Simulation summary

At the PBEsol level, P substituting for Se in SnSe2 (I-42d) (1 in 20) shows a net spin magnetization integrated over the cell of 1 Bohr magnetons and a largest atomic spin magnetic moment of 0.811 Bohr magnetons.
According to TPSS, neutral Vac_As (site 1 of 2) in Al4PAs2Sb (P3m1, no. 156) (periodic cell with 32 atoms) (remark: doubtful) has a net spin magnetization integrated over the cell of 0.278 Bohr magnetons and a largest atomic spin magnetic moment of 0.015 Bohr magnetons.
At the LDA level, neutral Vac_N (site 6 of 6) in ScGa3Al2N6 (P3m1, no. 156) (periodic cell with 36 atoms) (remark: doubtful: the moment doesn't fit the electron count, so bands are partly filled on this k-mesh) shows a net spin magnetization integrated over the cell of 0.671 Bohr magnetons and a largest atomic spin magnetic moment of 0.035 Bohr magnetons.
According to PBEsol, Ge_P (site 1 of 2) in LaYP2O8 (I-4m2, no. 119) (with 25% germanium) (remark: doubtful: the moment doesn't fit the electron count, so bands are partly filled on this k-mesh) has a net spin magnetization integrated over the cell of 0.763 Bohr magnetons and a largest atomic spin magnetic moment of 0.088 Bohr magnetons.